Computed values

Compound	Case	Functional	B–Cl distance (bond formed in the reaction) [Å]	Bond order (Mayer) of the B–Cl bond formed on going from reactants to products
the transition state of the gas-phase ligand exchange WO2Cl2 + BBr3 → WO2BrCl + BBr2Cl	singlet path, step 1 of 2	ωB97X-D3(BJ)	2.34	0.41